r2SCAN+rVV10 predicts that the band of the bend of CH bonded to two C and Ru (mixed with the Si-O stretch of OH bonded to Ru and Si; the 5th highest in wavenumber of 5 such; 7 modes per cell) at the reacting site before the step O-Ru(C5H5)* + HCOOH → O-Ru(O2CH)* + CpH (earlier: RuCp2 binds at O-H and loses Cp as CpH) on α-cristobalite SiO2(101) with 4.9 single silanols per nm² (1.6 nm² cell) (remark: such values missed their lab check in r2SCAN+rVV10) has an intensity-weighted harmonic frequency ΣI_iω_i/ΣI_i of 853 cm⁻¹ and a harmonic wavenumber after deuteration (H → D) of 724 cm⁻¹.
r2SCAN meta-GGA predicts that an H atom (neighbours Zn at 1.66 Å (which has 3 O), Zn at 1.72 Å (5 O); nearest O at 2.39 and 2.65 Å) at interstitial H (charge -1; as H on metal; nearest metals Zn at 1.7 Å, Zn at 1.7 Å, Zn at 2.6 Å, Zn at 2.7 Å and Zn at 2.9 Å) in amorphous indium-zinc oxide (1:2 In:Zn) (remark: such values missed their lab check, which had only other elements; a learned potential made the glass; usually not the lowest form at this charge; includes a lasting rearrangement of the glass) has a ²H quadrupolar coupling constant (C_Q) of -0.039 MHz and a quadrupolar asymmetry of 0.85.
HSE06 ΔSCF on r2SCAN geometries predicts that an Y-on-Hf substitution paired with Cu at an interstitial site in baddeleyite-type hafnium(IV) oxide (charge +2, atom: O with 1 Cu at 1.82 Å, 2 Hf at 2.18 to 2.19 Å and 1 Y at 2.33 Å, 1.8 Å from the defect) (remark: such values missed their lab check) has an O 1s core-level shift relative to the same site in the perfect crystal of 1.28 eV and an O 1s XPS chemical shift vs. the mean of all oxygen sites in the defect-free crystal of 1.02 eV.
r2SCAN+rVV10 gives the reaction Pt(MeCp)Me3 → Pt(MeCp)Me2* + Me* (dissociative adsorption) on O-precovered Ir(111) (θ_O = 0.25 ML, fcc hollow, 2×2) (in-plane supercell area 1.02 nm²) (remark: not checked against measurements) an E_ads of the unreacted molecule (negative = bound) of -1.32 eV and an E(product) − E(separated reactants) of -2.51 eV.
DFT (PBEsol) predicts that a perovskite (SrZrO3)_8 cell with 1 O missing and Sr occupying 1 of the Zr positions (most favorable arrangement found, cell and ions relaxed, space group P1, referred to pseudo-cubic axes a ≤ b ≤ c) (remark: not checked against measurements; the cell is polar, so this may be a frozen ferroelectric's response; includes local shifts around the defects) has a polarization estimated from nominal ionic charges of 12.6 μC cm⁻².
DD-PBE0 on HSE06 geometries gives a Pd-on-Sn substitution in rutile tin(IV) oxide in P42/mnm, no. 136 (charge +1, spin 1/2, about C2v symmetry, nucleus: Pd with 6 O at 1.95 to 2.00 Å, part of the defect, 1.95 Å from the atom with the most spin) (remark: transition-metal guests' couplings missed their lab check; the orbital term is left out, and may be large) a dipolar ¹⁰⁵Pd hyperfine coupling constant T (A∥ = A_iso + 2T) of 9.64 MHz.
harmonic transition-state theory on r2SCAN+rVV10//rev-vdW-DF2 predicts that the reaction Ru(PhEt)(chd)* → Ru(chd)* + PhEt* on Ru(10-15) precovered with 1.2 PhEt per nm² (1.69 nm² cell, PhEt: ethylbenzene, chd: 1,3-cyclohexadiene) (remark: the same calculation in rev-vdW-DF2 missed its lab check on clean surfaces' barriers; an adsorbate's ring lies on the surface, and has nearly left its metal; the saddle has no imaginary mode on a rigid slab; may be too fast, as any rise to the separated fragments isn't counted) has a log10 of the forward rate constant in s⁻¹ at 200 °C of 6.7, a log10 of the forward rate constant in s⁻¹ at 300 °C of 7.9 and a log10 of the forward rate constant in s⁻¹ at 400 °C of 8.7.
HISS predicts that Mg on Ga's site with added H near the interface of Si3N4 on the polar faces of GaN (in the GaN, 0.9 Å away from interface 1 with Si3N4, gallium face (0001)) (remark: one site in one model; its depth differs with its charge; not checked against measurements) has a passivation energy ΔE_pass w.r.t. molecular H2 at EF − E_VBM = Eg/2 in GaN (< 0 if exothermic) of -1.93 eV.
DD-r2SCAN gives Ga on Zr's site next to N on O's site in monoclinic ZrO2 in P21/c (in its lowest form at each charge) (remark: not checked against measurements) a P_min (q = +2, EF at VBM), lowest principal value of the elastic dipole tensor Pij (P > 0 for expansion) of -3.2 eV, a middle eigenvalue of the elastic dipole tensor, charge state +2, EF at the valence band maximum (positive for lattice expansion) of 3.1 eV and a highest principal component of the elastic dipole tensor, P_max (charge state +2, Fermi level at the valence band maximum, positive for expansion of the host) of 6.3 eV.
DD-r2SCAN predicts that Pt on C's site in C in Fd-3m (net spin 3 μB at charge -1 and 2 μB at charge -2) (remark: such barriers missed their lab check, and real ones can be far lower) has a classical barrier for electron capture at charge state -1 (configuration-coordinate diagram) of 0.01 eV and a non-radiative electron-capture barrier by Marcus theory, starting from charge state -1 of 0.01 eV.
LDA + Kubo-Greenwood on PBEsol geometries gives randomly distributed substitutional Mo on Al sites in copper dialuminide (CuAl2) in I4/mcm, no. 140 (2.9 defects per 100 lattice sites, i.e. 4% of the Al sublattice, static lattice, directionally averaged) a ρ_res of 49.4 μΩ cm and a ratio of residual resistivity ρ0 to defect content of 17 μΩ cm per % of sites.
DD-PBE0 on HSE06 geometries gives a Cl-on-C substitution paired with a vanadium-on-Si substitution in 4H-carborundum (4H polytype, charge +2, spin 1, on the quasi-cubic site of C and the quasi-cubic site of Si, about C3v symmetry, nucleus: Si with 4 C at 1.84 to 1.91 Å, 3.17 Å from the atom with the most spin, mean of 6 alike) a Voronoi spin population of the atom of 0.006 electrons.
RPBE//r2SCAN+rVV10 predicts that the etch step *Ru + *F → RuF(g) (the Ru is an adatom, and takes F from the terrace) on RuAl(110) with 1.0 F per nm² on its terrace (1.00 nm² slab cell) (remark: not checked against measurements; its electronic state is in doubt; r2SCAN+rVV10's magnetism here may be an artefact; the open-shell product is less sure) has a ΔEr for forming the separated products of 4.34 eV and a desorption energy of the product molecule of 4.87 eV.
optB88-vdW//rev-vdW-DF2 predicts that dissociative loss of I from Al(N(CH3)2)3I* to Al(N(CH3)2)3* + I* on Al/Cu-terminated η2-CuAl(001), with b < c < a (remark: the same calculation in rev-vdW-DF2 missed its lab check) has a transition-state energy relative to the adsorbed reactant of 0.90 eV.
r2SCAN meta-GGA predicts that one extra Ge atom in dititanium nitride (Ti2N) in P42/mnm, no. 136 (in a N site, the original N pushed off it) has a Ge magnetic moment of 0 Bohr magnetons, a relaxation volume ΔV_rel of 21.4 Å3 and a shortest germanium-titanium distance of 2.29 Å.
HISS predicts that interstitial H near the interface of amorphous Y2O3 on amorphous SiO2 (5.0 Å into the amorphous Y2O3 from interface 1, bonded to 1 O at charge +2, bonded to 3 Y at charge -1) (remark: one site in one model; shallow levels aren't counted; includes a wider rearrangement of the stack; probably a metastable form; its depth differs with its charge) has a stable charge state at the a-Y2O3 VBM of 2 e and a charge state of lowest formation energy at the conduction band minimum of amorphous Y2O3 of -1 e.
HSE06 hybrid DFT gives an Au-on-Ga substitution in beta-gallium sesquioxide (charge +1, spin 1/2, on the Ga site with 6 O at a mean 2.00 Å, about C1 symmetry, nucleus: Ga with 4 O at 1.83 to 1.85 Å, 3.42 Å from the atom with the most spin) (remark: the isotropic part lacks core polarization) a smallest-magnitude principal value of the ⁶⁹Ga hyperfine tensor of -16.2 MHz, an intermediate-magnitude principal value of the ⁶⁹Ga hyperfine tensor of -24.1 MHz and a largest-magnitude principal value of the ⁶⁹Ga hyperfine tensor of -24.6 MHz.
r2SCAN on HSE06 geometries predicts that an O-on-N substitution paired with a S-on-N substitution in aluminium nitride (AlN) (charge +1, spin 1/2, about C1 symmetry, nucleus: Al with 4 N at 1.87 to 1.89 Å, 5.01 Å from the atom with the most spin) (remark: this charge is never the stable one) has a quadrupole coupling constant CQ(²⁷Al) of 1.55 MHz and a Voronoi spin population of the atom of 0.012 electrons.
HSE06 ΔSCF on r2SCAN+rVV10 geometries gives a surface Ga atom (bonded to 3 N, and to C of the adsorbate; 0.1 Å above the adsorbate-free surface's top heavy atom; one of 2 alike) beside intact adsorbed hexafluorobutadiene on bare GaN(10-10) surface (areal coverage of 1.01 per square nanometer) (remark: its lab check passed, but had no case like this; its calibration, in a metal, may not carry over) a Ga 2p3/2 binding energy (referenced to the vacuum level of the adsorbate-free surface, calibrated to one measured line) of 1121.85 eV.
RPBE + transition-state theory with a kT/h prefactor gives an unbroken Si–Si bond near the interface of SiO2 with relaxed Si0.25Ge0.75(001) (0.7 Å into the Si0.25Ge0.75 from interface 2, total charge 0, reaction: Si-Si + H2O → Si-OH + H-Si) (remark: one path at one site in one model; the bonds that change differ from those named; not checked against measurements) a base-10 logarithm of the reverse rate constant (s⁻¹) including zero-point energy at 125 °C of -3.5 and a base-10 logarithm of the reverse rate constant (s⁻¹) including zero-point energy at 400 °C of 3.4.
HSE06 hybrid DFT gives an Au-on-Zn substitution in zinc monoselenide (ZnSe) (spin-polarized, total moment 1 μB at charge state 0 and 0 μB at charge state -1) a ΔQ (0/-1) of 3.51 amu^½ Å and a largest single-atom relaxation between charge states 0 and -1 of 0.12 Å.
rev-vdW-DF2 predicts that an ordered monolayer of the carboxylic acid C5H10O2 (R-COOH → RCOO* + ½ H2, R = butyl) on pristine (001) surface of β-Mo2N (remark: not checked against measurements; r2SCAN+rVV10's magnetism here may be an artefact; the uncoated surface has a lower, rebuilt form; a small difference, which magnifies errors) has a grafting energy per additional molecule between grafting densities of 3.69 and 5.54 nm⁻² (negative = favourable) of -2.6 eV.
PBEsol on HSE06 geometries predicts that a N-on-O substitution paired with a W-on-Hf substitution in hafnium zirconate (HfZrO4) in Pc, no. 7 (polar orthorhombic phase, Hf and Zr in alternate (001) planes, charge -1, spin 1, on the O site with 2 Hf and 2 Zr at a mean 2.19 Å, about C1 symmetry, nucleus: Hf with 6 O at 2.06 to 2.24 Å and 1 N at 2.19 Å, 3.42 Å from the atom with the most spin) has a Voronoi spin population of the atom of 0.014 electrons.
PBE0-D3(BJ)/SMD//B3LYP-D4 predicts that the aqueous cleavage of the Si-C bond of Si(OH)3-CH3 (a cluster model of a low-k organosilicate) by HF (6 further explicit waters, etchant at 1 mol/L, associative path) (remark: this method missed its lab check) has a ΔG‡(25 °C, largest rise from reactants or any earlier minimum) of 168.1 kJ mol⁻¹ and a log10 of the per-bond transition state theory rate in s⁻¹ at 25 °C in 1 M etchant of -16.7.
HSE06 (partly with r2SCAN force constants) + T-matrix gives a Ba-on-Zn substitution in zinc monoxide (ZnO) (charge state q = 0) (remark: not checked against measurements) a lowest phonon scattering resonance frequency (sharp or broad) from phase-shift analysis of 1.7 THz.
PBEsol ΔSCF on r2SCAN geometries gives a P-on-Ge substitution paired with a Sb-on-Si substitution in zinc-blende SiGe (an ordered alloy, charge 0, atom: Ge with 3 Si at 2.37 to 2.39 Å and 1 Sb at 2.62 Å, 2.6 Å from the defect) (remark: such values missed their lab check; one k-point can split like atoms by about 0.3 eV) a Ge 2p core-level shift relative to the perfect crystal of 0.00 eV.
harmonic transition-state theory on RPBE//rev-vdW-DF2 predicts that the surface reaction SiClF2(a) → SiF2(a) + Cl(a) on the Si termination of HfSi(210) (unit cell axes b < c < a) has a log10 of the forward rate constant in s⁻¹ at 200 °C of 12.2, a log10 of the forward rate constant in s⁻¹ at 300 °C of 12.3, a log10 of the forward rate constant in s⁻¹ at 400 °C of 12.4 and a log10 of the reverse rate constant in s⁻¹ at 300 °C, per site at unit coverages of 10.5.
TASK predicts that interstitial Cl near the interface of amorphous SiO2 on amorphous InGaZnO4 (0.1 Å into the amorphous InGaZnO4 from interface 2, bonded to 1 O at charge +1, bonded to 1 In + 1 Si at charge -1) (remark: one site in one model; shallow levels aren't counted) has a stable charge state at the a-InGaZnO4 VBM of 1 e and a charge state of lowest formation energy at the conduction band minimum of amorphous InGaZnO4 of -1 e.
r2SCAN+rVV10 gives the ligand transfer F* + BBr3 → Br* + BFBr2, which hands Br to a top Sc atom (originally bonded to 5 F) on 5-fold site on the ScF3(100) surface (1.62 nm² slab cell) (remark: this method missed its lab check on barriers; a higher saddle may lie on the way; a lower path may exist; the saddle covers only a later part of the step; the saddle covers only part of the step) a backward barrier from the adsorbed product state of 0.95 eV.
r2SCAN molecular dynamics predicts that the recoil ejection of F from the surface of initially clean Al(100) surface with F at a coverage of 9.4 × 10¹⁴ cm⁻² (PKA: outermost F with 1 F–Al bond to the surface, direction: outward normal, cell: 1.27 nm², temperature: 0 K) (remark: this method missed its lab check on differences between elements' cohesive energies; from the kinematics of one elastic head-on hit from behind, so not a sputtering threshold) has a lowest helium-ion bombardment energy capable of producing the threshold recoil of 14.5 eV, a lowest neon-ion bombardment energy capable of producing the threshold recoil of 8.34 eV, a lowest argon-ion bombardment energy capable of producing the threshold recoil of 9.53 eV, a lowest krypton-ion bombardment energy capable of producing the threshold recoil of 13.8 eV, a lowest xenon-ion bombardment energy capable of producing the threshold recoil of 18.9 eV and a threshold electron energy for knock-on ejection of 67.6 keV.
ωB97M-V/SMD//B3LYP-D4 predicts that Ge–O scission by HF(aq) + H3O⁺(aq) in the GeF3-OSiH3 cluster representing the oxide of SiGe (3 extra explicit H2O, [preassociated etchant] = 1 M, associative mechanism) (remark: this method missed its lab check; the vibrations don't confirm a saddle) has a ΔG‡(25 °C, largest rise from reactants or any earlier minimum) of 33.8 kJ mol⁻¹ and a base-10 logarithm of the per-bond Eyring rate in s⁻¹ at 25 °C and a pre-associated etchant concentration of 1 mol L⁻¹ of 6.9.
DD-PBE0 on r2SCAN+rVV10 geometries predicts that a (111)-stacked superlattice of MgO and BeO, both in the sodium chloride structure (1 and 1 cation planes in turn, stress-free, space group R3) (remark: not checked against measurements; the rock-salt cell is probably only metastable; the structure is a saddle, not a minimum) has a calculated energy band gap of 8.35 eV.